Computed values

1. zinc(II) selenide (P4/nmm): r2SCAN+rVV10 energy relative to the zinc blende structure 191.2 meV/atom
2. wurtzite BAs (P63mc): WC energy relative to the zinc blende structure 8.80 meV/atom
3. 6H-SiC (P63mc), started as P63mc (form 2): revTPSS energy relative to the zinc blende structure -0.92 meV/atom
4. aluminium arsenide (Cmcm): r2SCAN+D3(BJ) (remark: doubtful: it includes the strain energy of another functional's geometry) energy relative to the zinc blende structure 332.1 meV/atom
5. aluminium antimonide (Cmcm): PET-MAD-S 1.6 (machine-learned potential) energy relative to the zinc blende structure 272.6 meV/atom
6. wurtzite ZnO (P63mc): revPBE (remark: doubtful: it includes the strain energy of another functional's geometry) energy relative to the zinc blende structure -7.42 meV/atom
7. 2H-gallium(III) phosphide: GGA-PBE (remark: doubtful: it includes the strain energy of another functional's geometry) energy relative to the zinc blende structure 10.80 meV/atom
8. wurtzite aluminium nitride (P6_3mc): GGA-PBE (remark: doubtful: it includes the strain energy of another functional's geometry) energy relative to the zinc blende structure -21.45 meV/atom
9. wurtzite aluminium phosphide: GGA-PBEsol energy relative to the zinc blende structure 3.31 meV/atom
10. rock-salt indium(III) arsenide: PBE+D3(BJ) (remark: doubtful: it includes the strain energy of another functional's geometry) energy relative to the zinc blende structure 116.0 meV/atom
11. rock-salt cadmium(II) sulfide: PBE+D3+SOC (remark: doubtful: it includes the strain energy of another functional's geometry) energy relative to the zinc blende structure 86.04 meV/atom
12. boron monophosphide (P6_3/mmc): PBE+D3(BJ) energy relative to the zinc blende structure 478.6 meV/atom